Within r²SCAN, Li4CrPu3S8 (space group R-3m) is found to have an average electron effective mass of 1.60 mₑ.
Within r²SCAN, Ta6W (space group R-3) is found to have an electric field gradient (EFG) V_zz at tantalum nuclei of -4.09 ×10²¹ V/m², an asymmetry parameter of the electric field gradient at Ta of 0.21, a Ta quadrupolar coupling constant C_Q (absolute value) of 313 MHz, a Ta NQR frequency ν_NQR (highest line) of 66.8 MHz, an electric field gradient (EFG) V_zz at tungsten nuclei of -2.24 ×10²¹ V/m² and an asymmetry parameter of the electric field gradient at W of 0.00.
CsNbF6 (space group R-3) was studied in r²SCAN, where its hull distance equals 0.0 meV atom⁻¹, its cohesive energy equals 4.98 eV atom⁻¹ and its D_calc equals 3.89 g/cc.
C15H14BrN (space group Cc) was studied in r²SCAN+rVV10, where its n(Br 4p) per atom summed over filled states equals 5.0 and its occupied Br 4p band center relative to the valence band maximum equals -2.77 eV.
Sr7Sn(BO3)6 (space group R-3) was studied in r²SCAN, where its average net Bader charge per Sr atom equals 1.66 e, its average net Bader charge per Sn atom equals 2.61 e, its average net Bader charge per B atom equals 2.39 e and its average net Bader charge per O atom equals -1.59 e.
Within r²SCAN, Y3AuAl3Sn2 (space group P-62m) is found to have a bulk resistivity times mean free path along the axis where the product is largest of 29.8 ×10⁻¹⁶ Ω m².
Within r²SCAN, Ni2PdPt9 (space group P4/mmm) is found to have a Bader volume averaged over Ni sites of 9.9 Å^3, a Bader volume averaged over Pd sites of 13.5 Å^3 and a Bader volume averaged over Pt sites of 15.8 Å^3.
Within HSE, TiTa2O6 (space group C2/m) is found to have a calculated band gap of 0.00 eV.
SrAu5Ga2 (space group Immm) was studied in r²SCAN, where its V/N equals 20.4 A^3/atom.
Within HSE, HgHfS2 (space group P3m1) is found to have a calculated smallest valence-to-conduction band separation at the same k-point of 0.61 eV, a calculated E_gap with SO coupling of 0.31 eV and a calculated minimum vertical band gap in the presence of SOC of 0.61 eV.
CePt2In (space group P63/mmc) was studied in r²SCAN, where its n(In 5s) per atom summed over filled states equals 1.2, its mean energy of the filled indium 5s states measured from the Fermi level equals -6.17 eV, its n(In 5p) per atom summed over filled states equals 2.0 and its mean energy of the filled indium 5p states measured from the Fermi level equals -3.31 eV.
FrAgPuS3 (space group Cmcm) was studied in r²SCAN+rVV10, where its m_e* along a equals 3.5 mₑ and its electron mass parallel to the c-axis equals 9.4 mₑ.
Ba4PtTi2O10 (space group Cmce) was studied in HSE, where its calculated band gap equals 3.70 eV.
CaMgSb2 (space group Pnma) was studied in r²SCAN+rVV10, where its C44 equals 36.0 GPa, its C55 equals 24.0 GPa and its C66 equals 24.1 GPa.
Rb3La2InS6 (space group C2/m) was studied in r²SCAN+rVV10, where its electron DOS effective mass equals 2.7 mₑ, its effective density of states in the conduction band at 300 K equals 1.1e+20 per cm³, its E_CB2 − E_CB1 equals 0.83 eV, its m_h* equals 2.9 mₑ, its valence-band density-of-states effective mass equals 3.8 mₑ and its effective density of states in the valence band at 300 K equals 1.8e+20 per cm³.
Within r²SCAN, Sc2WFe5B2 (space group P4/mbm) is found to have a n(B 2p) per atom summed over filled states of 2.8 and a mean energy of the filled boron 2p states measured from the Fermi level of -3.77 eV.